DFT results

DFT-r2SCAN predicts that tetragonal Pd-Ag-Au compound Pd₅AgAu₄ [P4/mmm, #123] has an electronic density of states at the Fermi level N(E_F) of 0.46 per eV per atom.
DFT-r2SCAN gives Ba2RhPtIn4 [Amm2] an unscreened free-electron (Drude) plasma energy of 3.71 eV, a lowest unscreened intraband plasma energy over electric-field directions of 3.36 eV, a lowest bulk plasmon energy of 10.53 eV, a −Re(ε)/Im(ε) at a wavelength of 633 nm of 0.17, a total solar absorptance of an opaque surface of 43 % and a visible transmittance T_vis at a film thickness of 10 nm of 34 %.
DFT-r2SCAN predicts that monoclinic V₂Se₃ (vanadium selenide) [C2/c, #15] has an average Bader charge of V of 1.36 e and an average Bader charge of Se of -0.90 e.
r²SCAN+SOC predicts that tetragonal RbIF₈ [P4/nmm, #129] has a r2SCAN+SOC band gap of 2.47 eV.
DFT-r2SCAN predicts that orthorhombic Ti-Nb-Sn compound Ti₃NbSn₂ [Cmmm, #65] has a Fermi-level DOS projected onto Ti 3d orbitals (per eV per Ti atom) of 0.87, a Fermi-level DOS projected onto Nb 4d orbitals (per eV per Nb atom) of 0.47, a Fermi-level DOS projected onto Sn 5s orbitals (per eV per Sn atom) of 0.015 and a Fermi-level DOS projected onto Sn 5p orbitals (per eV per Sn atom) of 0.14.
DFT-r2SCAN predicts that tetragonal Zr-Au-In compound ZrAuIn₂ [P4/mmm, #123] has a Zr-site V_zz of 1.12 ×10²¹ V/m², an asymmetry parameter of the electric field gradient at Zr of 0.00, a Zr NQCC (absolute value) of 4.78 MHz, a maximum zirconium nuclear quadrupole resonance (NQR) frequency of 1.43 MHz, an In-site V_zz of 15.5 ×10²¹ V/m² and an asymmetry parameter of the electric field gradient at In of 0.01.
DFT-r2SCAN predicts that monoclinic W₂P₃ (tungsten phosphide) [C2/m, #12] has a mean imaginary dielectric constant ε₂ due to interband transitions at wavelengths of 800 to 2500 nm of 25.
DFT-HSE06 predicts that YFeGe2O7 [C2/m] has a calculated E_g (direct) of 4.21 eV.
r²SCAN+U gives monoclinic Fe₃O₁₆P₂ [C2/m, #12] a magnetic moment per atom of 0.00 Bohr magnetons per atom.
DFT-r2SCAN gives orthorhombic Sr-Ni-Sn compound Sr₂NiSn₆ [Amm2, #38] a mean Sr Bader volume of 20.2 Å3, a mean Ni Bader volume of 17.8 Å3 and a mean Sn Bader volume of 32.4 Å3.
DFT-r2SCAN predicts that rhombohedral AlTeS₂ [R-3m, #166] has a mean Al Bader volume of 4.7 Å3, a mean Te Bader volume of 30.4 Å3 and a mean S Bader volume of 25.6 Å3.
DFT-HSE06 gives triclinic K₂TlAuCl₆ (potassium thallium gold chloride) [P-1, #2] a calculated bandgap energy of 1.28 eV.
DFT-r2SCAN predicts that orthorhombic Sc-Pt-Zn compound Sc₂PtZn₂ [Cmmm, #65] has a density of states at the Fermi level with spin-orbit coupling of 0.51 per eV per atom and a cohesive energy with SOC of 3.91 eV per atom.
DFT-r2SCAN predicts that orthorhombic MgTaNbO₆ (magnesium tantalum niobium oxide) [P2₁2₁2, #18] has a cohesive energy with SOC of 6.69 eV per atom.
DFT-r2SCAN predicts that tetragonal Zr₂TaC₃ (zirconium tantalum carbide) [I4/mmm, #139] has a NN Ta–C separation of 2.23 Å and a NN Zr–C separation of 2.29 Å.
r²SCAN+rVV10 gives monoclinic Tl₃Tb₂ErSe₆ (thallium terbium erbium selenide) [C2/m, #12] a formation enthalpy of -1.61 eV per atom.
DFT-r2SCAN predicts that tetragonal YNiSi (yttrium nickel silicide) [I4₁md, #109] has a resistivity × MFP, worst axis of 16.7 ×10⁻¹⁶ Ω m².
DFT-r2SCAN predicts that hexagonal Nb-Ni-Cu compound NbNi₆Cu [P-6m2, #187] has a mean imaginary dielectric constant ε₂ due to interband transitions at wavelengths of 800 to 2500 nm of 62.
DFT-r2SCAN predicts that monoclinic Zr-Ru-Ga compound Zr₃RuGa₃ [C2/m, #12] has a ħω_p of 2.58 eV, a square root of the mean-square Fermi velocity of 2.68 ×10⁵ m/s, a figure of merit ρ_0λ of 21.5 ×10⁻¹⁶ Ω m², a ħω_p,min of 2.02 eV, a maximum plasma frequency of 3.10 eV and an electrical resistivity times electron mean free path (ρ·λ) for transport along the best axis of 15.4 ×10⁻¹⁶ Ω m².
DFT-r2SCAN gives CuPd2Se2 [Ibam] an average Bader charge of Cu of 0.35 e, an average Bader charge of Pd of 0.12 e and an average Bader charge of Se of -0.29 e.
r²SCAN+rVV10 gives orthorhombic BiBa₄OTe [Cmcm, #63] a Bi-site V_zz of 9.00 ×10²¹ V/m², an asymmetry parameter of the electric field gradient at Bi of 0.42, a Bi NQCC (absolute value) of 91.9 MHz, a maximum bismuth nuclear quadrupole resonance (NQR) frequency of 15.1 MHz, an O-site V_zz of 2.65 ×10²¹ V/m² and an asymmetry parameter of the electric field gradient at O of 0.11.
DFT-r2SCAN predicts that tetragonal Nb-Au-Zn compound NbAuZn₂ [P4/mmm, #123] has an unscreened free-electron (Drude) plasma energy of 5.67 eV, a lowest unscreened intraband plasma energy over electric-field directions of 4.80 eV, a lowest bulk plasmon energy of 15.00 eV, a −Re(ε)/Im(ε) at a wavelength of 633 nm of 0.25, a total solar absorptance of an opaque surface of 38 % and a visible transmittance T_vis at a film thickness of 10 nm of 27 %.
DFT-r2SCAN gives monoclinic Ca₂Ni₃Si₂ (calcium nickel silicide) [C2/m, #12] a Fermi-level DOS projected onto Ca 3d orbitals (per eV per Ca atom) of 0.30, a Fermi-level DOS projected onto Ni 3d orbitals (per eV per Ni atom) of 0.51 and a Fermi-level DOS projected onto Si 3p orbitals (per eV per Si atom) of 0.46.
r²SCAN+rVV10 predicts that Na3NpPu2Se6 [C2/m] has a magnetic moment per atom of 1.17 Bohr magnetons per atom.
r²SCAN+rVV10 predicts that triclinic C₁₄H₁₂CuN₂O₈S₂ [P-1, #2] has a C45 of 1.6 GPa, a C46 of -5.7 GPa and a C56 of -3.6 GPa.
DFT-r2SCAN predicts that hexagonal Sc₄GaSnN₂ (scandium gallium tin nitride) [P-6m2, #187] (remark: metallic, and in good metals electrons carry most of the heat) has a B/G of 1.44, a speed of longitudinal sound waves of 6.71 km/s, a S-wave velocity V_S of 4.03 km/s, a mean acoustic wave velocity of 4.46 km/s, a θ_D of 523 K and a minimal lattice thermal conductivity (k_min) of 1.3 W/(m K).
DFT-r2SCAN gives BaVO2(SeO3)F [Pbca] an effective mass of holes in the b direction of 3.5 mₑ, a m_h* (∥ c) of 6.0 mₑ and a hole effective mass along a of 18 mₑ.
DFT-r2SCAN gives tetragonal Zr-Ta-Fe-Ru compound ZrTaFeRu [P4mm, #99] a resistivity × MFP, worst axis of 14.6 ×10⁻¹⁶ Ω m² and a charge-current spin polarization P_j of 34 %.
DFT-r2SCAN gives Pd2GeSi [Pmc21] an interband part of Im ε(ω) at a photon energy of 3 eV of 14 and an interband part of Im ε(ω) at a photon energy of 5 eV of 9.3.
DFT-HSE06 gives tetragonal Mg-Rh-Sn compound MgRh₂Sn₂ [P4/mbm, #127] a calculated bandgap energy of 0.00 eV.
DFT-r2SCAN gives the 237Np Mössbauer spectrum of Y2NpPuO8 [P-1] a Np Mössbauer isomer shift with respect to NpAl₂ of -31 mm/s.
DFT-r2SCAN gives cubic Ta₄Fe₇Ge₆ (tantalum iron germanide) [Im-3m, #229] an average Bader charge of Ta of 1.20 e, an average Bader charge of Fe of -0.11 e and an average Bader charge of Ge of -0.67 e.